Calculated properties

compound & system & functional & remark & reaction threshold energy from thermochemistry at 0 K [eV] \\
\hline
gas-phase dissociative electron attachment e⁻ + RuMe3 → RuMe2 + CH3⁻ & - & PBE0-D3(BJ)//ωB97X-D3(BJ) & not checked against measurements & 2.48 \\
electron-impact ion-pair formation from gas-phase GeH(OH) giving Ge(OH)⁺ and H⁻ & - & CCSD(T)//ωB97X-D3(BJ) & not checked against measurements & 9.03 \\
gas-phase negative ion formation via e⁻ + TiOCl$_{2}$ → TiOCl⁻ + Cl & - & B2GP-PLYP-D3(BJ)//ωB97X-D3(BJ) & not checked against measurements & 3.28 \\
dissociative electron capture by gaseous SiHFClI to give SiFClI + H⁻ & - & CCSD(T)//ωB97X-D3(BJ) & not checked against measurements & 3.17 \\
gas-phase dissociative ionization e⁻ + SnMe(OH)3 → SnMe(OH)2 + OH⁺ + 2 e⁻ & - & ωB97M-V//ωB97X-D3(BJ) & not checked against measurements & 16.89 \\
the gas-phase dissociative electron attachment e⁻ + InHMeCl → InMeCl + H⁻ & - & r²SCAN-D4//ωB97X-D3(BJ) & not checked against measurements & 2.08 \\
the gas-phase dissociative ionization e⁻ + Me2NNH2 → CH3N(CH2)NH2⁺ + H + 2 e⁻ & parent molecule: 1,1-dimethylhydrazine & ωB97M-V//ωB97X-D3(BJ) & - & 9.51 \\
electron-impact ion-pair formation from gas-phase NBr$_{3}$ giving NBr$_{2}$⁺ and Br⁻ & - & ωB97M-V//ωB97X-D3(BJ) & not checked against measurements & 7.47 \\